DFT results

| Compound | Space group | Case | Functional | Result |
|---|---|---|---|---|
| monoclinic Cd1 Hg1 S4 Sn2 | P2/m | - | DFT (r2SCAN) | density of electronic states g(E) within roughly 0.2 eV on either side of the Fermi level 0.159 states/eV per atom |
| cubic Al1 Br6 Ca1 | Fm-3m | - | hybrid DFT (HSE06) | density of electronic states g(E) within roughly 0.2 eV on either side of the Fermi level 0.881 states/eV per atom |
| rhombohedral Cu1 La1 O3 | R-3c | +1% isotropic strain within the (0001) plane | DFT (PBEsol) | density of electronic states g(E) within roughly 0.2 eV on either side of the Fermi level 0.271 states/eV per atom; strain energy Es 1.607 meV per atom; direction-averaged in-plane stress σip (positive for tension) 2.619 GPa |
| tetragonal As2 Co2 Y1 | I4/mmm | - | DFT (LDA) | density of electronic states g(E) within roughly 0.2 eV on either side of the Fermi level 0.565 states/eV per atom; spin polarization P close to the Fermi level -16.66 %; Hill-averaged shear modulus GH 74.79 GPa; E_Hill 191.8 GPa; C11 254.6 GPa; C12 80.77 GPa |